Simulation summary

Crystal & Symmetry & System & Method & Remark & Result \\
\hline
gas-phase reaction PbF → Pb + F & - & - & PBE0-D3(BJ) & spin-orbit coupling is treated only roughly & bond dissociation enthalpy at 298 K 381.9 kJ/mol; reaction entropy at 298 K and 1 bar 84 J/(mol K) \\
hexagonal vanadium aluminium carbide (V$_2$AlC) & #194 & vacancy-mediated Co diffusion, on Al's site, paired with a vacancy of Al & PBEsol on r2SCAN geometries & the same calculation in r2SCAN missed its lab check & activation energy of diffusion at a fixed vacancy concentration 0.95 eV \\
TiO$_2$ in the anatase structure & - & (100) film at +0.5% biaxial strain, space group Imma & LDA & not checked against measurements & strain energy relative to the stress-free cell 1.7 meV per formula unit; mean in-plane stress (positive if tensile) 1.6 GPa \\
vacant O site with 2 additional F near the a-SiO$_2$/a-InGaZnO$_4$ interface (model #2) & - & 2.3 Å into the amorphous InGaZnO4 from interface 1 & HSE06 & one site in one model; the defect moves or rebonds away from this site; an unsure charge correction; a lower structure may be missing; not checked against measurements & binding energy (positive if bound) relative to 2 separate atoms of interstitial F 7.0 Å into the amorphous InGaZnO4 (Fermi level at the VBM of amorphous InGaZnO4) -4.65 eV; binding energy (positive if bound) relative to 2 separate atoms of interstitial F 7.0 Å into the amorphous InGaZnO4 (Fermi level at mid-gap of amorphous InGaZnO4) 1.51 eV; binding energy (positive if bound) relative to 2 separate atoms of interstitial F 7.0 Å into the amorphous InGaZnO4 (Fermi level at the CBM of amorphous InGaZnO4) 1.51 eV \\